First-principles data

rock-salt magnesium monoxide, carbon incorporated on the oxygen sublattice, charge -2, defect conc. 1E20 cm-3, w/o free-carrier scattering
functional: HSE06 (partly with r2SCAN force constants) + T-matrix and Boltzmann transport
remark: the same calculation in r2SCAN missed its lab check on dopants that give free carriers
LTC at room temperature with the defect modelled solely by its mass difference ΔM: 54.6 W/m-K

3C-carborundum [F-43m, #216], copper incorporated on the carbon sublattice, charge state +3, off-site Cu (interstitial–vacancy-like), free-carrier scattering neglected, defect concentration 1×10²⁰ cm⁻³
functional: HSE06 (partly with r2SCAN force constants) + T-matrix and Boltzmann transport
remark: the same calculation in r2SCAN missed its lab check on dopants that give free carriers; the defect's scattering is probably a little low; may not be converged in the phonon mesh; from a small supercell, whose images affect the defect strongly
lattice thermal conductivity κL at room temperature including only the force-constant perturbation of the defect: 214 W/m-K